First-principles data

V_O + 2F defect close to the a-Al2O3/1L-WSe2 interface, 1.7 Å from interface 1 on the amorphous Al2O3 side; HISS (remark: one site in one model; a lower structure may be missing; not checked against measurements); binding energy (positive if bound) relative to 2 free F atoms (Fermi level at the VBM of monolayer WSe2): 10.91 eV
an O vacancy with added 2 F near the interface of monoclinic HfO2(001) on amorphous SiO2, 6.2 Å into the amorphous SiO2 from interface 1; DFT-r2SCAN (remark: one site in one model; includes a wider rearrangement of the stack; not checked against measurements); binding energy (positive if bound) relative to 2 free F atoms (Fermi level at the VBM of monoclinic HfO2): 7.84 eV